Compound & Space group & System & Functional & Remark & Result \\
\hline
interstitial H in amorphous In-Si oxide (In:Si = 14:1) & - & 152-atom sample no. 5, Fermi level at the conduction band minimum, against ½H2 & HISS & a learned potential made the glass; the activation energy is too high, to judge by measurements on In-Ga-Zn oxides & lowest formation energy plus long-range migration barrier (charge +1) 0.02 eV \\
Ge(100)-(2×1):Cl with one Cl on each dimer atom & - & etch step (*Ge)2(*GeCl)GeCl + F(g) → (*Ge)2GeClF + *GeCl• (F• breaking the Ge-Ge dimer bond), 1.28 nm² slab cell & r2SCAN+rVV10 & its electronic state is in doubt; the saddle covers only a later part of the step & zero-point correction to the activation barrier (from the start of the path) -0.01 eV; zero-point correction to the transition-state energy (relative to the separated reactants) 0.03 eV \\
Si–N bond cleavage in the silicon nitride cluster model Si(NH2)2(OH)-NH2 by two HF molecules in aqueous solution & - & associative route in 1 M pre-associated etchant with 3 extra explicit solvent waters, an alternative to the lowest-lying route located & PBE0-D3(BJ)/SMD//B3LYP-D4 & this method missed its lab check; ωB97M-V's Si-N barriers are far below those from measured etch rates & Gibbs energy barrier at 25 °C (largest rise from the reactants or any minimum reached first) 53.1 kJ/mol \\
clean InP(110) slab & - & etch step (*F)(*P)(*PF)2InF2 → the surface without it + InF3(g) (InF3 leaving; once the site has reacted with 3 F2), 1.47 nm² slab cell & r2SCAN+rVV10 & not checked against measurements; it's only for a move to another site; other bonds change too & reaction energy (to the adsorbed products, before desorption) 0.51 eV \\
amorphous In-Ga-O with In:Ga = 1:5 & - & O atom (bonded to 2 In and 1 Ga; 2.92 Å from the defect) at an O vacancy (charge 0; the missing O was bonded to 2 In and 2 Ga; nearest metals Ga at 1.0 Å, Ga at 2.2 Å, In at 2.2 Å, In at 2.8 Å and Ga at 3.2 Å) & r2SCAN meta-GGA & such values missed their lab check; a learned potential made the glass & quadrupole coupling C_Q of ¹⁷O 4.01 MHz; field-gradient asymmetry η 0.41 \\
Pt & Fm-3m & yttrium on a platinum site at a coherent twin boundary (CTB) on (111) & r2SCAN meta-GGA & not checked against measurements & segregation energy (on the site nearest the fault plane, negative if bound) -0.093 eV; segregation energy (on the lowest site near the fault, negative if bound) -0.181 eV \\
ordered inverse spinel Zn2SnO4 & P4_122 & selenium substitutional on oxygen, at the 8d position surrounded by 3 Zn and 1 Sn atoms at 2.04 Å on average & r2SCAN meta-GGA & - & Bader charge of the Se atom (defect charge +4) 0.95 e; Bader charge of the Se atom (defect charge +2) -0.01 e; Bader charge of the Se atom (defect charge +1) -0.50 e; Bader charge of the Se atom (defect charge 0) -0.84 e \\
gaseous Mo(C6H6) & - & name: (benzene)molybdenum & G0W0@ωB97X-D3(BJ)//ωB97X-D3(BJ) & not checked against measurements & binding energy of occupied level 7 (counted from the highest, with levels of like energy grouped) 14.4 eV; binding energy of occupied level 8 (counted from the highest, with levels of like energy grouped) 15.5 eV; binding energy of occupied level 9 (counted from the highest, with levels of like energy grouped) 16.9 eV; binding energy of occupied level 10 (counted from the highest, with levels of like energy grouped) 19.2 eV; binding energy of occupied level 11 (counted from the highest, with levels of like energy grouped) 23.1 eV; binding energy of occupied level 12 (counted from the highest, with levels of like energy grouped) 25.6 eV \\
AlN & P6_3mc & periodically ordered alloy containing 1 Y_Al per 4 Al lattice sites, wurtzite phase, neutral P3m1 Al3YN4 cell with complete (0001) layers of Y, sheared on the (10-10) plane in the [-12-10] direction, remaining stresses relaxed to zero & r2SCAN meta-GGA & the cell distorts with no load, and only one orientation of that was followed; a plane has slipped, so the cell is no longer wurtzite; on a k-mesh that may miss the band edges & calculated band gap (from the highest filled to the lowest empty level, so zero if the guest adds carriers, at 0% shear strain) 3.10 eV; calculated band gap (from the highest filled to the lowest empty level, so zero if the guest adds carriers, at 1.4% shear strain) 3.06 eV; calculated band gap (from the highest filled to the lowest empty level, so zero if the guest adds carriers, at 3.5% shear strain) 2.99 eV; calculated band gap (from the highest filled to the lowest empty level, so zero if the guest adds carriers, at 7% shear strain) 2.82 eV; calculated band gap (from the highest filled to the lowest empty level, so zero if the guest adds carriers, at 10.5% shear strain) 2.65 eV; calculated band gap (from the highest filled to the lowest empty level, so zero if the guest adds carriers, at 14% shear strain) 2.50 eV \\
interstitial Ni in amorphous AlN & - & q = 0, ensemble mean over amorphous models, lowest-energy site in each & r2SCAN meta-GGA & not checked against measurements; a learned potential made the glass & solution energy (against bulk Ni) 1.06 eV; solution energy (against a free Ni atom) -3.53 eV \\
polar orthorhombic (Pca21) HfO2 with S on 1.56% of the anion sites & - & Hf32O63S cell at zero stress, coherent polarization reversal via the tetragonal structure & DFT-LDA & the same calculation in r2SCAN+rVV10 missed its lab check; the tetragonal structure is no minimum here, so the path may pass by others; real films switch at far lower fields & intrinsic coercive field from the path's steepest slope (forward) 17.5 MV/cm; intrinsic coercive field from the path's steepest slope (backward) 17.5 MV/cm \\
c-Si & - & pair made of a substitutional indium impurity and a substitutional tellurium impurity, spin-polarized, total moment 0 μB at charge state +1 and 1 μB at charge state 0 & DD-r2SCAN & depends on the cell's size; such values missed their lab check & vertical emission energy if radiative (electron capture at charge +1) 0.11 eV; vertical photoionization energy (electron release from charge 0) 0.18 eV; vertical emission energy if radiative (hole capture at charge 0) 0.97 eV; vertical photoionization energy (hole release from charge +1) 1.04 eV \\